First-principles data

formula	symmetry	measured	theory	E$_{form}$ [eV/atom]
CuCl	P-43m	CuCl (F-43m): formation enthalpy -137 kJ/mol (298 K)	DFT-r2SCAN	-0.52
CrBaSe$_3$	P2$_1$, No. 4	-	DFT-r2SCAN	-1.37
TiReSi	P-62m	-	DFT-PBE	-0.73
Co(SO4)F	C2/c	-	r²SCAN+U	-1.54